Calculated properties

compound, symmetry, case, theory, remark, result
Ba6La2Al4O15, Cc, -, r2SCAN, -, volume 15 Å³/atom
Heusler Ni2MnGe, Fm-3m, -, r2SCAN, -, shear modulus G 35 GPa; Young's modulus E 99 GPa
Ca5Ta4O15, P-3c1, -, r2SCAN, -, E_f -3.3 eV atom⁻¹
Fe4Co5, I4/mmm, -, r2SCAN+rVV10, -, K_0 208 GPa
TiW17Se36, P-6m2, -, r2SCAN+rVV10, -, calculated bandgap energy 0.0 eV
Ba24CuSn7O40, I-4, -, r2SCAN, the magnetic order is undecided, maximum atomic magnetic moment μ_max 0.89 μB; spontaneous magnetization 0.03 T; abs((N_↑ − N_↓)/(N_↑ + N_↓)) at E_F 98 %; energy of the lowest non-ferromagnetic order relative to the ferromagnetic state 1 meV per magnetic atom
(10-10)-oriented Zr5SiSb3 surface, P63/mcm, -, r2SCAN+rVV10, -, E_vac − E_F 4.2 eV
Fe4Co8Ga3Ge, R-3m, -, r2SCAN, -, shear modulus G 105 GPa; Young's modulus E 269 GPa
Ir3Si, I4/mcm, -, PBEsol, -, total magnetic moment per atom 0.0 μB per atom
MgPtIn, F-43m, -, "RPA on RPBE's orbitals, for r2SCAN's lowest face", -, surface energy γ (RPA) 0.95 J/m^2
AgZn2InS4, I-42m, -, r2SCAN+rVV10, -, donor level depth E_C − E_D (hydrogenic model) 30.7 meV; a_B* of a hydrogen-like donor 26.0 Å; static permittivity ε_s in the screened Coulomb potential of a point charge 9.0
Sc11Cu4In9, Cmmm, -, r2SCAN, the magnetic order is undecided, maximum atomic magnetic moment μ_max 0.25 μB; spontaneous magnetization 0.00 T; abs((N_↑ − N_↓)/(N_↑ + N_↓)) at E_F 0.00 %; energy of the lowest non-ferromagnetic order relative to the ferromagnetic state -3 meV per magnetic atom
Hf3NiSi3, C2/m, -, r2SCAN, -, volume 16 Å³/atom
Na3CuI4, Pmn21, -, r2SCAN, -, K_0 15 GPa
Li2InBi, Fm-3m, -, r2SCAN+rVV10, -, shear modulus G 24 GPa; Young's modulus E 58 GPa
V5B6, Cmmm, (101) surface, r2SCAN+rVV10, -, E_vac − E_F 4.7 eV
Ga3SiCN3, Pmn21, -, HISS, -, calculated HISS band gap 4.24 eV; calculated E_g^dir − E_g (HISS) 0.00 eV
GeSb4Se4, P-3m1, -, HSE06, without spin-orbit coupling, calculated bandgap energy 0.0 eV
PbTi2O5, Pmmn, -, r2SCAN+U, -, density 5.79 g cm⁻³; decomposition energy (negative if stable) 45 meV per atom
NaTlO, C2/m, -, optB86b-vdW, -, E_f -1.0 eV atom⁻¹
Cu16Fe8Si7PSe32, C2, -, r2SCAN, -, volume 21 Å³/atom
(10-11)-oriented La2InTe surface, R-3m, -, r2SCAN+rVV10, -, specific surface energy 0.9 J/m^2
(111)-oriented Y2Cu2Ag surface, Cmmm, -, r2SCAN+rVV10, -, specific surface energy 1.3 J/m^2
CuGeAsTe, R3m, neutral Cu-site vacancy (V_Cu), r2SCAN+rVV10, -, net moment change per monovacancy (ΔM_vac) 0.00 μB